According to r2SCAN with half a core hole, an O atom (neighbours Ga at 1.90 Å (which has 5 O), In at 2.06 Å (5 O), In at 2.18 Å (6 O)) in reduced-density amorphous InGaZnO<sub>4</sub> (ρ = 5.53 g cm⁻³) (defect-free, quenched sample 6, 1 eV broadening, energy scale calibrated to ZnO's measured peak) (remark: such values missed their lab check; a learned potential made the glass) has a leading-edge position of the O K-edge XAS at σ<sub>abs</sub> = 0.25 Mb of 531.05 eV, an intensity-weighted mean energy of the O K-edge absorption (528–548 eV) of 538.61 eV, a X-ray absorption peak energy E<sub>p</sub> (O K edge, 1st of 2 peaks) of 535.2 eV and an O K-edge XAS peak position (peak 2 of 2) of 539.3 eV.